[HSE06 hybrid DFT] Ca₄Sn₂N in I4₁/amd, #141: calculated band gap = 0.0 eV
[HSE06 hybrid DFT] BaPdN in P4₂/mmc, #131: calculated band gap = 0.0 eV
[r2SCAN meta-GGA] La₂VN₃ in Immm, #71: calculated band gap = 0.0 eV
[HSE06 hybrid DFT] C12H9ClN4O3 in Cc: calculated band gap = 2.9 eV
[HSE06 hybrid DFT] AgNbMoO6 in P-31c: calculated band gap = 2.0 eV
[HSE06 hybrid DFT] Rb₂CuBr₂Cl₄ in I4/mmm, #139: calculated band gap = 1.7 eV
[HSE06 hybrid DFT] C₈H₁₈MnN₁₆O₆ in P-1, #2: calculated band gap = 3.2 eV
[HSE06 hybrid DFT] MnCr₂VO₆ in P1, #1: calculated band gap = 1.7 eV
[r²SCAN+U] Mg₁₄MnTiO₁₆ in Pmmm, #47: calculated band gap = 1.3 eV
[HSE06 hybrid DFT] C₂HN₃PbS in Pbca, #61: calculated band gap = 3.1 eV
[HSE06 hybrid DFT] SmBiO₃ in C2/m, #12 (remark: 4f levels left out): calculated band gap = 3.4 eV
[r2SCAN meta-GGA] Sr₂HoReO₆ in Fm-3m, #225 (remark: 4f levels left out): calculated band gap = 0.0 eV
[r2SCAN meta-GGA] CrRh₂Zn in Fm-3m, #225: calculated band gap = 0.0 eV
[r2SCAN meta-GGA] Ba2Ag5CmS6 in C2/m: calculated band gap = 1.7 eV
[r2SCAN meta-GGA] Sr3Pt2P3 in Cmcm: calculated band gap = 0.0 eV
[r2SCAN meta-GGA] Eu3BiHf4O14 in R-3m: calculated band gap = 0.5 eV